Calculated properties

Compound & Symmetry & Case & Theory & Remark & Result \\
\hline
wurtzite GaN & - & As incorporated on the N sublattice neighboring Mg incorporated on the Ga sublattice, charge 0, spin 1/2, about C3v symmetry, nucleus: As with 3 Ga at 2.28 to 2.29 Å and 1 Mg at 2.52 Å, part of the defect and with the most spin & DD-PBE0 on HSE06 geometries & - & ⁷⁵As nuclear quadrupole coupling constant 214 MHz; net unpaired spin inside the atomic Voronoi polyhedron 0.505 electrons \\
VSi$_2$ & P6$_2$22, no. 180 & vacancies created by randomly removing Si atoms, 5% of Si sites or 3.2 defects per 100 total sites, initial magnetic moments parallel & DFT-PBEsol & - & typical nearest-neighbor distance d(V–V) 3.04 Å; typical interatomic distance from vanadium to the closest silicon atom 2.46 Å; typical nearest-neighbor distance d(Si–Si) 2.46 Å \\
tetragonal P42/nmc phase of Hf$_{0.5}$Zr$_{0.5}$O$_2$ with La (6.25% of cation sites) and Gd (6.25% of cation sites), charge-balanced by vacancies on 3.12% of the O sublattice & - & fully relaxed Hf$_{14}$Zr$_{14}$La$_2$Gd$_2$O$_{62}$ supercell, one special quasi-random structure & HSE06 on r2SCAN+rVV10 geometries & not checked against measurements; 4f levels left out & ΔE$_{HOMO}$ relative to the polar Pca2_1 phase, aligned at the anions -0.02 eV; conduction band edge relative to that of the polar Pca21 phase, with levels aligned at the anions 0.25 eV \\
rutile TiO2 & P42/mnm & Cr on Ti's site, charge 0, spin 1, about C2 symmetry, nucleus: Ti with 6 O at 1.92 to 2.05 Å, 3.52 Å from the atom with the most spin, mean of 4 alike & DFT-HSE06 & not checked against measurements & quadrupole coupling constant eQV_zz/h for titanium-47 -19.3 MHz; EFG asymmetry parameter η 0.48 \\
isolated slab with 6 metal-atom layers built from bulk P21/c ZrO$_2$ in the (001) orientation & - & p(2×1), clean surfaces, 2 Y on Zr sites plus 1 O vacancy per 54 Å², dopants one cation layer below the surface & r2SCAN+rVV10 & not checked against measurements; includes a lasting rearrangement of the host & solution energy relative to bixbyite Y$_2$O$_3$ and monoclinic ZrO$_2$ -0.054 eV per Y; E$_{vac}$ offset change vs. undoped film (dopant-side face − far face) -0.57 eV \\
β-Si$_3$N$_4$(0001) functionalized with NH$_2$ at 6.0/nm² and NH at 6.0/nm² & - & band of the Mo-N stretch of N bonded to two C and Mo (mixed with the skeletal bend at C bonded to three C and N; the lower in wavenumber of 2 such; one mode per cell) at the reacting site after the step N-H* + Mo(NtBu)2(NMe2)2 → N-Mo(NtBu)2(NMe2)* + HNMe2, lateral cell size 1.5 nm² & DFT-PBEsol & not checked against measurements; the product may have lower forms; less sure, as it couples to atoms that were held; rough, from few k-points & absolute IR intensity A per cell (E ∥ surface, both directions summed) 2.6 km/mol \\
amorphous GaZnO_x (Ga/Zn = 2/1) & - & Ga atom (with a share of the trapped electrons; neighbours O at 1.91, 1.92 and 1.94 Å; nearest metal Ga at 2.51 Å; 1.6 Å from the defect) at an O vacancy (charge 0; the missing O was bonded to 2 Ga and 1 Zn; nearest metals Ga at 1.5 Å, Ga at 1.6 Å, Zn at 3.3 Å, Ga at 3.3 Å and Ga at 3.5 Å) & LAK on r2SCAN geometries & such values missed their lab check; a learned potential made the glass & ⁷¹Ga QCC (C_Q) -19.6 MHz; EFG asymmetry parameter η 0.25 \\
individual Ni adatom on W(110) at +3% (tensile) in-plane biaxial strain & - & - & r2SCAN+rVV10 & - & adatom–W bond length (shortest) at the most stable site 2.39 Å; h$_{ad}$ at the global-minimum site (zero at the clean surface's outermost atom) 1.69 Å; net Bader charge at the lowest-energy adsorption site -0.42 e; abs(μ$_{spin}$) on the adatom (Hirshfeld, lowest site) 0.49 Bohr magnetons \\
layered hexagonal (held flat) AlN with Ga on 8.33% of the cation sites and Y on 8.33% of the cation sites & - & stress-free, one quasi-random Al40Ga4Y4N48 cell & DFT (LDA) & not checked against measurements & relative energy (wurtzite phase = 0) 207.9 meV per formula unit \\
β-Ga$_2$O$_3$ & - & Fe incorporated on the Ga sublattice neighboring S incorporated on the O sublattice, charge 0, spin 5/2, on the O site with 3 Ga at a mean 1.91 Å and the Ga site with 6 O at a mean 2.00 Å, about C1 symmetry, nucleus: S with 2 Ga at 2.18 to 2.28 Å and 1 Fe at 2.31 Å, part of the defect, 2.31 Å from the atom with the most spin & DD-PBE0 on HSE06 geometries & the isotropic part lacks core polarization & isotropic hyperfine parameter a for ³³S 6.74 MHz; anisotropic ³³S hyperfine parameter b (A∥ = a + 2b) 2.54 MHz \\
zincblende GaAs & F$\bar{4}$3m, no. 216 & N incorporated on the As sublattice neighboring an As vacancy, charge +3, Cs symmetry, local vibrational mode: the 2nd highest of 3 & PBEsol at r2SCAN's lattice & - & ω$_{harm}$ (64-site cell, 1 k-point) 443 cm-1 \\
H adatom on Rh(111) with 2.5 MeCp per nm² preadsorbed & - & simulation cell of 1.57 nm² in the surface plane & optB88-vdW//rev-vdW-DF2 & the same calculation in rev-vdW-DF2 missed its lab check on clean surfaces; the clean surface's cell may differ in width & adsorption energy difference from the bare surface (positive if weaker) 0.11 eV \\
gas-phase reaction MoI$_4$ + HCOOH → Mo(HCOO)I$_3$ + HI & - & - & transition-state theory with Eckart tunneling on r2SCAN-D4//ωB97X-D3(BJ) & the same calculation in ωB97M-V missed its lab check on rates & log10 of the bimolecular rate constant in cm³/(molecule·s) at 100 °C (high-pressure limit) -19.6; log10 of the bimolecular rate constant in cm³/(molecule·s) at 200 °C (high-pressure limit) -18.4; log10 of the bimolecular rate constant in cm³/(molecule·s) at 300 °C (high-pressure limit) -17.5; log10 of the bimolecular rate constant in cm³/(molecule·s) at 400 °C (high-pressure limit) -16.9 \\
HfB$_2$ & P6/mmm, no. 191 & Si incorporated on the Hf sublattice, Δμ$_i$ ≤ 0 and vacancy E$_f$ ≥ 0 as the only bounds on the rich limits, no limits from other compounds & PBEsol on r2SCAN geometries & not checked against measurements; may not be converged with the cell's size & solution energy of Si under Hf-rich conditions, relative to bulk Si 6.10 eV; solution energy of Si under B-rich conditions, relative to bulk Si 2.86 eV \\
Ge(110), with one H on each top Ge atom & - & etch step (*Ge)Ge(OH)3 + H2O(g) + NH3(g) → *GeH + Ge(OH)4(g) + NH3(g) (H2O breaking the last Ge-Ge back bond, with NH3 as the proton's relay; once the site has reacted with 2 H2O), 1.36 nm² cell & transition-state theory on r2SCAN+rVV10 & this method missed its lab check on barriers & log10(k/s⁻¹) for barrier crossing from the adsorbed state at 25 °C -1.8; log10(k/s⁻¹) for barrier crossing from the adsorbed state at 250 °C 4.2; log10(k/s⁻¹) for barrier crossing from the adsorbed state at 600 °C 7.4 \\
fluorinated MgO(111), with 13.1 F per nm² & - & reaction Mg* + 2 F* + 2 Al(CH3)3(g) → Mg vacancy + Mg(CH3)2(g) + 2 AlF(CH3)2(g) at a top Mg atom (originally bonded to 3 O and 3 F), lateral cell area of 1.22 nm² & rev-vdW-DF2//r2SCAN+rVV10 & r2SCAN+rVV10 missed its lab check on which materials etch & overall ΔE per removed atom 6.21 eV \\
ZnO(0001) (wurtzite, hydroxylated, 5.6 bridging OH/nm²) & - & Cl atom (bonded to B) of intact adsorbed BCl3, θ = 0.92 nm⁻² & PBEsol ΔSCF on r2SCAN+rVV10 geometries & its lab check passed, but had no case like this; the slab has an unscreened polarization field; the slab's own field lowers the top's lines by roughly 0.2 eV against the substrate's; at best metastable, as a reacted form is lower; a bond of the surface opens & Cl 2p3/2 binding energy (referenced to the vacuum level of the adsorbate-free surface, calibrated to one measured line) 202.14 eV \\
Al$_3$Ir & P6$_3$/mmc, no. 194 & rearranged defect that started as N on the Al site, started at Al(2b) & r2SCAN + defect scattering theory & not checked against measurements; the lattice has imaginary phonons in one or more functionals; may not be converged with the cell's size; a host atom left its site as it relaxed; may depend on the cell's size & average residual resistivity per at.% over crystal directions, dilute limit 118 μΩ cm per at.%; a-axis residual resistivity per atomic percent in the dilute limit 111 μΩ cm per at.%; specific residual resistivity along the c axis (dilute limit) 131 μΩ cm per at.% \\
gas-phase dissociation TeMe(NHtBu) → TeMe + NHtBu & - & - & CCSD(T)//ωB97X-D3(BJ) & not checked against measurements & D_0 2.06 eV \\
gas-phase reaction SnCl$_3$I + HI → SnCl$_2$I$_2$ + HCl & - & - & PW6B95-D3(BJ)//ωB97X-D3(BJ) & the same calculation in ωB97M-V missed its lab check on activation energies & activation enthalpy ΔH‡ at 298 K for the singlet pathway from isolated reactants 64.7 kJ mol⁻¹ \\
wurtzite AlN & P63mc & Ge on Al's site next to Ge on Al's site, charge -1, spin 1/2, about Cs symmetry, nucleus: N with 3 Al at 1.87 to 1.91 Å and 1 Ge at 2.01 Å, 2.01 Å from the atom with the most spin, mean of 2 alike & DFT-HSE06 & this charge is never the stable one & ¹⁴N Fermi contact hyperfine constant 63.3 MHz; axial part b of the ¹⁴N hyperfine interaction (A∥ = a$_{iso}$ + 2b) 4.64 MHz; C$_Q$(¹⁴N) 1.38 MHz; EFG asymmetry parameter η 0.14; net unpaired spin inside the atomic Voronoi polyhedron 0.113 electrons; s-projected spin magnetization within the atom's PAW sphere 0.021 electrons \\
otherwise H-passivated (110) surface of Si & - & those unreacted Ge-H bonds that were held in place (1 per cell) around the step SiH3* → SiH* + H2(g) (at two bonded surface atoms (Ge-SiH3 and Ge-H)), lateral cell size 1.3 nm² & finite-field PBEsol & not checked against measurements; each bond is taken as a local mode & total IR absorption intensity of these bonds' stretches in the step's initial state (E-field along the surface normal) 10 km/mol \\
In on Al's site near the interface of Al2O3 on As-terminated In0.5Ga0.5As(001) & - & 0.4 Å deep in a-Al$_2$O$_3$ from interface 1 (top As-terminated (001) surface of In$_{0.5}$Ga$_{0.5}$As), 4-fold O-coordinated site & HISS & one site in one model; one charge is only metastable; the glass itself may hold the carrier; includes a wider rearrangement of the stack; not converged with the cell's size; the same calculation in HSE06 missed its lab check & E$_t$ − E$_v$ (0/-1), In$_{0.5}$Ga$_{0.5}$As 1.01 eV \\
amorphous-phase Zn$_2$SiO$_4$ & - & reaction Si-O + NH3 → Si-NH2 + H-O of one molecule with one Si-O bond, one scissile bond of 1.65 Å chosen for a low-energy product, 4 O around the attacked Si, 1 Si and 2 Zn around the leaving O at 119° and 123° to the scissile bond & r2SCAN+rVV10 & this method missed its lab check on reaction energies; a learned potential made the glass; other bonds change too; the search is unsure in glasses with a metal & reaction energy relative to the gas-phase molecule and the pristine glass (negative = exothermic) -0.41 eV \\
*Al(CH$_3$)$_2$ClI + *Cu → *Al(CH$_3$)ClI + *Cu(CH$_3$) on CuAl(001) (η2, Al/Cu-terminated, cell axes b < c < a) & - & - & rev-vdW-DF2 & this method puts whole depositions too far uphill & energy of reaction with all species adsorbed separately -0.64 eV \\
reaction Sc(N(CH3)2)3* → Sc(N(CH3)2)2* + N(CH3)2* on Sc/Si-terminated ScSi(010) (axes c < a < b) & - & - & rev-vdW-DF2 & this method puts whole depositions too far uphill & energy of reaction with all species adsorbed separately 0.78 eV \\
P diffusion along the coincidence interface of Cu(111) with Si-terminated 3C-SiC(111) & - & matched at 13:9 surface cells, rotated by 13.9°, SiC strained by -1.4% and -1.4% & RPBE & the same calculation in r2SCAN missed its lab check; an idealized interface; may depend on the cell's width & migration activation energy E$_m$ of interstitial(cy) P parallel to [$\bar{1}$01] 0.56 eV; migration activation energy E$_m$ of interstitial(cy) P parallel to [1$\bar{2}$1] 0.56 eV \\
gaseous InCl(hmds) & - & name: (bis(trimethylsilyl)amido)chloroindium & ωB97M-V//ωB97X-D3(BJ) & not checked against measurements & adiabatic IE 6.62 eV \\
interstitial O near the interface of HfO2 on Ge(001) & - & 1.1 Å into the Ge from interface 1, the upper (001) face of Ge against HfO2, bonded to 2 Ge at charge +2, bonded to 1 Ge + 1 Hf at charge -2 & DFT-HSE06 & one site in one model & total spin magnetization in charge state 0 0.00 Bohr magnetons; d$_{min}$ of the O atom (bond to Ge, q = 0) 1.758 Å; intrinsic atomic orbital (IAO) partial charge of O in charge state 0 -0.83 e \\
monoclinic HfO2 & P21/c & Lu on Hf's site next to interstitial Cu, charge 0 & DFT-r2SCAN & - & net Bader charge of one hafnium atom located 3.2 Å from the centre of the defect 2.61 e; net Bader charge of one oxygen atom located 3.2 Å from the centre of the defect -1.34 e; net Bader charge of one oxygen atom located 3.3 Å from the centre of the defect -1.35 e; net Bader charge of one oxygen atom located 3.4 Å from the centre of the defect -1.36 e; net Bader charge of one hafnium atom located 3.6 Å from the centre of the defect 2.60 e; net Bader charge of one oxygen atom located 3.9 Å from the centre of the defect -1.36 e \\
Si-substituted cubic SrTiO$_3$ (Pm-3m) ([Si] = 1.0×10²¹ cm⁻³, 6.25% of Ti sites) & - & neutral dopants on a regular lattice, r2SCAN cell of the dopant-free crystal, SOC off & TASK on r2SCAN geometries & not checked against measurements & shift of the valence band maximum on doping, referenced to the host atomic cores 0.058 eV; fraction of spectral weight preserved at the valence band edge 98 %; Si character of the VBM 0.0 %; ΔE$_C$ on doping (host-core aligned) 0.016 eV; conduction-band-edge spectral weight after doping 85 %; fraction of the conduction band edge state on silicon 0.0 % \\
a-InGaZnO (In:Ga:Zn = 1:3:2) & - & O atom (bonded to 2 Ga and 2 Zn; 2.61 Å from the defect) at an O vacancy holding two H (charge +2; as one H on metal and a hydroxyl; the missing O was bonded to 2 Ga and 2 Zn; nearest metals Zn at 1.5 Å, Ga at 1.9 Å, Zn at 2.2 Å, Ga at 2.3 Å and Ga at 3.3 Å) & DFT-r2SCAN & such values missed their lab check; a learned potential made the glass & NQCC C_Q for ¹⁷O 1.78 MHz; EFG asymmetry parameter η 0.73 \\